Computed values

With r2SCAN+rVV10, we obtain for a surface N atom (bonded to 3 Al, and to Hf of the adsorbate; level with the adsorbate-free surface's top heavy atom) beside intact adsorbed Hf(NEtMe)4 on clean AlN(10-10) surface (adsorbed at an areal density of 0.59/nm²) (remark: partly dissociated, with a bond stretched by over 18%; at best metastable, as a reacted form is lower) a distance from N to its nearest bonded Al neighbour of 1.86 angstrom, a longest N–Al bond of 1.89 angstrom and a N(surface)-Hf(adsorbate) bond distance of 2.25 angstrom.